Calculated properties

Crystal, Symmetry, System, Functional, Result
B1 MgO, -, "Ge_{Mg} center, defect charge of +2", DFT-HSE06, d(Ge–O) for the 6 closest O atoms 1.94 Å; Ge–O bond-stretching stiffness for each of the 6 O atoms closest to Ge 4.6 eV/Å²
beta-Ga2O3, C2/m, "Ge_{Ga} center, Ga_tet site, +1 charge state", DFT-r2SCAN, d(Ge–O) for the 3 closest O atoms 1.78 Å; Ge–O bond-stretching stiffness for each of the 3 O atoms closest to Ge 20.1 eV/Å²; Ge–O distance (4th nearest O atom) 1.79 Å; spring constant along the line from germanium to the 4th closest oxygen atom 17.8 eV/Å²